Calculated properties

According to MACE-MPA-0 (machine-learned potential), BaCu2S2 in I4/mmm (+3.6% shear strain between [001] and [100]) has a lowest ω_opt(Γ) (< 0 if imaginary) of 51.12 cm-1.
At the SevenNet-l3i5 (machine-learned potential) level, V6CuCo in Pm-3 shows a lowest ω_opt(Γ) (< 0 if imaginary) of 152.1 cm-1.
According to optPBE-vdW, magnesium scandium tin oxide (MgSc2SnO6) in P-6m2 has a lowest ω_opt(Γ) (< 0 if imaginary) of 72.67 cm-1.
According to PET-OMat-S (machine-learned potential), intermetallic Ta7CrAu4 in I4mm has a lowest ω_opt(Γ) (< 0 if imaginary) of 49.85 cm-1.
According to vdW-DF3-opt1, CO2 in P4_2/mnm (at p = 2 GPa) has a lowest ω_opt(Γ) (< 0 if imaginary) of 132.3 cm-1.
According to hybrid DFT (HSE06), intermetallic Pd2In3Bi in Fmm2 has a lowest ω_opt(Γ) (< 0 if imaginary) of 67.12 cm-1.
At the r2SCAN+D3(BJ) level, C18H16N2O4 in P-1 shows a lowest ω_opt(Γ) (< 0 if imaginary) of 60.12 cm-1.
According to DFT (PBEsol), niobium chromium aluminum boride (Nb3CrAl2B2) in P3m1 has a lowest ω_opt(Γ) (< 0 if imaginary) of 89.44 cm-1.
At the EAM (force field) level, Ag7Cu3 in C2/m shows a lowest ω_opt(Γ) (< 0 if imaginary) of 45.61 cm-1.
At the DFT (PBEsol) level, alpha-CdSO4 shows a lowest ω_opt(Γ) (< 0 if imaginary) of 62.97 cm-1, a mean clamped-ion dielectric constant of 3.169 and a n_∞ (orientational average) of 1.780.
According to DFT (PBEsol), CaC2 in I4/mmm (at 8 GPa) has a lowest ω_opt(Γ) (< 0 if imaginary) of 298.0 cm-1, a mean clamped-ion dielectric constant of 4.636 and a n_∞ (orientational average) of 2.153. In experiments on CaC2 (tetragonal, I4/mmm) at ambient pressure, the refractive index is 1.75 (at 589 nm, 298 K).
At the DFT (r2SCAN) level, cobalt nickel silicide (CoNi5Si3) in I-4m2 shows a lowest ω_opt(Γ) (< 0 if imaginary) of 130.9 cm-1.
According to DFT (PBEsol), intermetallic CrSn12 in Im-3 has a lowest ω_opt(Γ) (< 0 if imaginary) of 45.52 cm-1.
According to MACE-MPA-0 (machine-learned potential), Sn5Ge3Pb4 in P3m1 has a lowest ω_opt(Γ) (< 0 if imaginary) of 12.45 cm-1.
According to PET-OMAD-S (machine-learned potential), Cd3Sn3Se5Te in C2/m has a lowest ω_opt(Γ) (< 0 if imaginary) of 30.79 cm-1.
At the rVV10 level, Si2H6Cl5SeTa in Cmc21 shows a lowest ω_opt(Γ) (< 0 if imaginary) of -42.50 cm-1.
According to hybrid DFT (HSE06), intermetallic V2Ru in P-3m1 has a lowest ω_opt(Γ) (< 0 if imaginary) of 212.5 cm-1.
According to PET-OMat-S (machine-learned potential), GdSbO4 in P2/c has a lowest ω_opt(Γ) (< 0 if imaginary) of 94.35 cm-1.
According to DFT (PBEsol), intermetallic YTiAu6 in Pmm2 has a lowest ω_opt(Γ) (< 0 if imaginary) of 62.35 cm-1.
At the DFT (LDA) level, intermetallic FeNi7 in P-6m2 shows a lowest ω_opt(Γ) (< 0 if imaginary) of 137.9 cm-1.
According to PET-OMat-S (machine-learned potential), intermetallic ZrTiMoCo in P4mm has a lowest ω_opt(Γ) (< 0 if imaginary) of 101.7 cm-1.
According to MACE-MPA-0 (machine-learned potential), intermetallic Sr2NiAu in P6_3/mmc has a lowest ω_opt(Γ) (< 0 if imaginary) of 16.41 cm-1.
According to PET-OMAD-S (machine-learned potential), intermetallic Cd2Al3 in P-3m1 has a lowest ω_opt(Γ) (< 0 if imaginary) of 64.66 cm-1.
According to DFT (PBEsol), intermetallic V5Al in C2/m has a lowest ω_opt(Γ) (< 0 if imaginary) of 137.6 cm-1.
At the DFT (PBEsol) level, sodium neptunium oxide (Na5NpO6) in C2/m ((100) in-plane biaxial strain of +1.5%) shows a lowest ω_opt(Γ) (< 0 if imaginary) of 49.56 cm-1, a mean clamped-ion dielectric constant of 3.380 and a n_∞ (orientational average) of 1.839.
At the rVV10 level, C30H10F6N2O4S2 in P2_1/c (at p = 4 GPa) (remark: doubtful: the cell isn't fully relaxed) shows a lowest ω_opt(Γ) (< 0 if imaginary) of 48.93 cm-1.
According to HSE12s, PdIn2 in I4/mcm has a lowest ω_opt(Γ) (< 0 if imaginary) of 77.43 cm-1.
At the HSEsol level, barium strontium indium oxide (Ba2SrInO) in P4/mmm shows a lowest ω_opt(Γ) (< 0 if imaginary) of 54.71 cm-1.
At the DFT (PBEsol) level, TaWHf2C4 in C2/m shows a lowest ω_opt(Γ) (< 0 if imaginary) of 102.0 cm-1.
At the rigid-ion Morse (force field) level, manganese zirconium oxide (MnZrO3) in R3c shows a lowest ω_opt(Γ) (< 0 if imaginary) of 138.8 cm-1.
At the rVV10 level, C7H13Cl2N in P2_12_12_1 (at p = 2 GPa) shows a lowest ω_opt(Γ) (< 0 if imaginary) of 34.17 cm-1.
At the SevenNet-0+D3(BJ) (machine-learned potential) level, C8H10INO in P-1 shows a lowest ω_opt(Γ) (< 0 if imaginary) of 38.98 cm-1.